crystal & symmetry & system & functional & remark & result \\
\hline
pristine (100) surface of TiN & - & tricarbonyl(trimethylenemethane)ruthenium adsorbed on a full inhibitor layer of butylamine (bound by BuNH2 → C4H10N* + ½ H2; 5.6 per nm²), less one molecule per cell,, 1.78 nm² cell & r2SCAN+rVV10 & its electronic state is in doubt & minimum O(molecule)–H(inhibitor) distance 2.51 angstrom; precursor Ru height above the top non-hydrogen atom of the undisturbed layer 1.7 angstrom; net Bader charge of the adsorbed molecule -0.01 e \\
La–Ce co-doped polar o-phase HfO$_2$ (Pca2_1) with La on 6.25% and Ce on 3.12% of cation sites, compensated by vacancies on 1.56% of O sites & - & stress-free, one quasi-random Hf29La2CeO63 cell & GGA-PBEsol & - & tr(ε^S)/3 (static, relative) 24.2; static dielectric constant along the long a axis at fixed strain 21.4; clamped static relative permittivity along b 25.9; ε$_{33}$^S (static, polar axis c) 25.2 \\
aqueous cleavage of the Si-N bond of Si(NHSiH3)2F-NHSiH3 (a cluster model of silicon nitride) by H2O2 (keeping its O-O bond) & - & 3 further explicit waters, etchant at 1 mol/L, associative path & LC-ωPBE-D3(BJ)/SMD//B3LYP-D4 & this method missed its lab check; the change with temperature is unreliable; ωB97M-V's Si-N barriers are far below those from measured etch rates & log10(k$_{Eyring}$/s⁻¹) per bond at 80 °C with 1 mol/L etchant 0.4 \\
the first intermediate in the aqueous cleavage of the Si-Si bond of Si(SiH3)(OH)F-SiH3 (a cluster model of silicon) by F⁻ & - & 3 further explicit waters, etchant at 1 mol/L, associative path; at this point: adduct & B3LYP-D4/C-PCM & - & interatomic distance r(Si-Si) for the bond to the departing group 2.358 angstrom \\
amorphous In-Ga-Zn oxide (In:Ga:Zn = 1:1:4) & - & In atom (bonded to 5 O; 3.75 Å from the defect) at an O vacancy holding one H (charge -1; as H on metal; the missing O was bonded to 4 Zn; nearest metals Zn at 1.5 Å, Zn at 1.7 Å, In at 2.1 Å, Zn at 2.7 Å and Zn at 3.3 Å) & LAK on r2SCAN geometries & such values missed their lab check, which had only other elements; a learned potential made the glass; it may ionize in a larger cell; metals trap two of the electrons, and in HSE06 such forms are almost never as stable as charge +1 & ¹¹⁵In quadrupolar coupling constant C_Q 199 MHz \\
reaction Ru(C6H6)(tmm)* → Ru(CH2C(CH)CH2)(C6H6)* + H* on Ru(0001) precovered with 12.6 O per nm² & - & 1.59 nm² cell, tmm: trimethylenemethane & r2SCAN+rVV10//rev-vdW-DF2 & this method puts whole depositions too far uphill; includes a transfer of charge that depends on the cell, and is probably overstated & ΔE$_r$ (each adsorbed species calculated separately) -0.42 eV \\
hydroxylated m-HfO$_2$(-111) with terminal and bridging OH coverages of 2.3 and 2.3 nm⁻² & - & F atom (in FN; bonded to N) of reacted NF3 (split into FN (on O) and 2 × F (on Hf)), coverage 0.76 per nm² & HSE06 ΔSCF on r2SCAN+rVV10 geometries & not checked against measurements; other products may be lower; less sure, as electrons probably drifted into a level that the hole pulls down & F 1s core-electron binding energy shift (ΔCEBE) relative to F bound to N in an isolated NF$_3$ molecule -3.98 eV \\
amorphous multicomponent oxide with In, Ga and Zn cations in a mole ratio of 5:1:6 & - & O atom (of a hydroxyl; neighbours In at 2.15 Å (which has 5 O), In at 2.20 Å (6 O), Zn at 2.27 Å (5 O); H at 0.973 Å; 0.97 Å from the defect) at interstitial H (charge +1; as a hydroxyl; nearest metals Zn at 2.3 Å, In at 2.4 Å, In at 2.5 Å, Zn at 2.6 Å and In at 3.0 Å) & HSE06 on r2SCAN geometries & such values missed their lab check; a learned potential made the glass & C_Q(¹⁷O) -5.22 MHz; quadrupolar asymmetry 0.17 \\
α-quartz SiO$_2$ & - & mercury at the silicon position, net spin 0 μB at charge 0 and 1 μB at charge -1, in a metastable form at charge 0 & DD-r2SCAN & a lower electronic state was found; other motions may carry the capture; one vibration describes it poorly; such barriers missed their lab check, and real ones can be far lower & non-radiative hole-capture barrier by Marcus theory, starting from charge state -1 0.25 eV \\
ferroelectric o-phase (Pca21) Hf$_{0.5}$Zr$_{0.5}$O$_2$ (111) layer between two grounded Ru (0001) contacts & - & 6 cation planes thick, ordered alloy, hcp Ru strained to fit the film, abrupt single-domain model, polarization counted from cubic fluorite, with 1/2 O added and 1/2 H added for each outermost cation at its top interface, polarized away from the top interface, at the interface that the polarization points away from & r2SCAN+rVV10 & not checked against measurements & number of contacts per unit area between film Hf and electrode Ru atoms 8.8 per nm²; shortest contact distance between film Hf and electrode Ru atoms 3.35 angstrom; average Hf(film)–Ru(electrode) bond length 3.67 angstrom; number of contacts per unit area between film Zr and electrode Ru atoms 4.4 per nm²; shortest contact distance between film Zr and electrode Ru atoms 3.67 angstrom; average Zr(film)–Ru(electrode) bond length 3.68 angstrom \\
amorphous HfO2 on amorphous SiO2 & - & Si atom (bonded to 4 O at 1.61 to 1.65 Å; 2.8 Å from the defect's centre; 1.8 Å into the amorphous SiO2 from the interface) at interstitial H (charge -1; 2.3 Å into the amorphous SiO2 from the interface) in a stack & HSE & one small model of the interface & ground-state intrinsic atomic orbital (IAO) charge on the silicon atom 1.78 e \\
anatase TiO$_2$ & I4$_1$/amd, no. 141 & vacancy–aluminum complex (V$_\text{O}$–Al$_\text{Ti}$), charge +2, spin 1/2, about C1 symmetry & DD-PBE0 on HSE06 geometries & the defect's images may have set the spin's place & total net spin on aluminum atoms 0.00 electrons; total net spin on oxygen atoms 1.07 electrons; total net spin on titanium atoms -0.07 electrons \\
tetragonal Al$_4$Ca & I4/mmm, no. 139 & calcium on the aluminum site, site of multiplicity 4 and symmetry 4mm & r²SCAN & - & relaxation volume in a 125-site supercell 25.7 Å3 \\
non-crystalline In-Zn oxide of metal composition In:Zn = 1:2 & - & Zn atom (bonded to 4 O; 2.72 Å from the defect) at interstitial H (charge +1; as a hydroxyl; nearest metals Zn at 2.4 Å, Zn at 2.6 Å, Zn at 2.6 Å, Zn at 2.6 Å and Zn at 2.7 Å) & LAK on r2SCAN geometries & such values missed their lab check; a learned potential made the glass; the structure isn't a minimum in HSE06 & ⁶⁷Zn NQCC (C_Q) -19.5 MHz \\
monoclinic InGaZnO$_4$ & P2/m, no. 10 & silicon–lithium complex (Si$_\text{Ga}$–Li$_\text{Zn}$), with its cations ordered, in its lowest form at each charge & HSEsol & the supercell may bias an open shell's anisotropy; not checked against measurements & lowest principal elastic dipole moment at charge +1 and E$_F$ = E$_v$ (positive sign: defect expands the lattice) -10.5 eV; elastic dipole tensor, middle principal component, q = +1, E$_F$ at VBM, positive if the defect expands the lattice -4.3 eV; highest principal component of the elastic dipole tensor, P$_{max}$ (charge state +1, Fermi level at the valence band maximum, positive for expansion of the host) 4.3 eV \\
bare Pt(111) & - & reaction [C2H4O]H* + MoCl5 → [C2H4O]MoCl4* + HCl at a full inhibitor layer of ethanol (bound by EtOH → C2H5O* + ½ H2; 4.2 per nm²), 1.67 nm² cell & r2SCAN+rVV10 & the reference layer relaxed to a lower form & reacting H-Cl distance at the transition state 1.41 angstrom; reacting Mo-O distance at the transition state 1.97 angstrom; reacting O-H distance at the transition state 1.45 angstrom; reacting Mo-Cl distance at the transition state 2.65 angstrom \\